Calculated properties

We ran r²SCAN on monoclinic Ir2Sb2Sr (C2/m) and found that its calculated bandgap energy is 0.00 eV.
When orthorhombic AgSnY2 (Amm2) is calculated with r²SCAN, the real dielectric function ε_1(633 nm) is -0.98 and the imaginary part of the dielectric function at 633 nm is 15.